Computed values

## gas-phase dissociative electron attachment e⁻ + InMe3(C2H4) → InMe2(C2H4)⁻ + CH3
PBE0-D3(BJ)//ωB97X-D3(BJ) results
remark: not checked against measurements
thermochemical threshold E<sub>th</sub>(0 K): 1.73 eV

## gas-phase dissociative ionization e⁻ + FeCpEt(CO) → FeEt(CO)⁺ (rearranged) + Cp + 2 e⁻
PBE0-D3(BJ)//ωB97X-D3(BJ) results
remark: not checked against measurements; a ground state's spin is unsure
thermochemical threshold E<sub>th</sub>(0 K): 10.00 eV

## electron-impact dissociative attachment of S<sub>2</sub>Cl<sub>2</sub> gas forming SSCl and Cl⁻, parent molecule: disulfur dichloride
B2GP-PLYP-D3(BJ)//ωB97X-D3(BJ) results
remark: not checked against measurements
thermochemical threshold E<sub>th</sub>(0 K): -1.46 eV

## polar dissociation of an isolated HCOOH molecule to HCO⁺ and OH⁻ by electron impact, parent molecule: formic acid
B2GP-PLYP-D3(BJ)//ωB97X-D3(BJ) results
remark: not checked against measurements
thermochemical threshold E<sub>th</sub>(0 K): 11.00 eV

## the gas-phase dissociative ionization e⁻ + MoOClI → MoOI + Cl⁺ + 2 e⁻
r²SCAN-D4//ωB97X-D3(BJ) results
remark: not checked against measurements
thermochemical threshold E<sub>th</sub>(0 K): 17.52 eV

## gas-phase dissociative electron attachment e⁻ + GaMe(O2CH) → Ga(O2CH) + CH3⁻
CCSD(T)//ωB97X-D3(BJ) results
remark: not checked against measurements
thermochemical threshold E<sub>th</sub>(0 K): 0.98 eV

## ionizing collision of an electron with a free Ge(GeH<sub>3</sub>)Cl<sub>3</sub> molecule producing Ge(GeH<sub>3</sub>)Cl<sub>2</sub> + Cl⁺ + 2e
B2GP-PLYP-D3(BJ)//ωB97X-D3(BJ) results
remark: not checked against measurements
thermochemical threshold E<sub>th</sub>(0 K): 16.72 eV

## gas-phase NH<sub>2</sub>⁺ formation via e⁻ + SnCl(NH<sub>2</sub>) → SnCl + NH<sub>2</sub>⁺ + 2e⁻
PBE0-D3(BJ)//ωB97X-D3(BJ) results
remark: not checked against measurements
thermochemical threshold E<sub>th</sub>(0 K): 14.26 eV

## the gas-phase ion-pair formation e⁻ + ZnH(NEt2) → Zn(NEt2)⁺ + H⁻ + e⁻
PBE0-D3(BJ)//ωB97X-D3(BJ) results
remark: not checked against measurements
thermochemical threshold E<sub>th</sub>(0 K): 9.75 eV

## gas-phase dissociative ionization e⁻ + WF6(NHMe2) → WF6 + HNMe2⁺ + 2 e⁻
B2GP-PLYP-D3(BJ)//ωB97X-D3(BJ) results
remark: not checked against measurements
thermochemical threshold E<sub>th</sub>(0 K): 8.86 eV

## the gas-phase dissociative electron attachment e⁻ + VMe → V⁻ + CH3
PBE0-D3(BJ)//ωB97X-D3(BJ) results
remark: not checked against measurements
thermochemical threshold E<sub>th</sub>(0 K): 1.84 eV

## gas-phase dissociative ionization e⁻ + SiH2MeCl → SiH2Cl + CH3⁺ + 2 e⁻
PBE0-D3(BJ)//ωB97X-D3(BJ) results
remark: not checked against measurements
thermochemical threshold E<sub>th</sub>(0 K): 13.74 eV

## ionizing collision of an electron with a free AlHF<sub>2</sub> molecule producing AlF<sub>2</sub> + H⁺ + 2e
ωB97M-V//ωB97X-D3(BJ) results
remark: not checked against measurements
thermochemical threshold E<sub>th</sub>(0 K): 17.16 eV

## the gas-phase dissociative electron attachment e⁻ + BCl(NMe2)2 → B(NMe2)2 + Cl⁻
ωB97M-V//ωB97X-D3(BJ) results
remark: not checked against measurements
thermochemical threshold E<sub>th</sub>(0 K): 1.74 eV

## gas-phase dissociative electron attachment e⁻ + RhMe(CO)2 → Rh(CO)2 + CH3⁻
PBE0-D3(BJ)//ωB97X-D3(BJ) results
remark: not checked against measurements
thermochemical threshold E<sub>th</sub>(0 K): 2.29 eV

## gas-phase dissociative ionization e⁻ + TiCl4(NMe3) → TiCl3(NMe3)⁺ + Cl + 2 e⁻
ωB97M-V//ωB97X-D3(BJ) results
remark: not checked against measurements
thermochemical threshold E<sub>th</sub>(0 K): 10.02 eV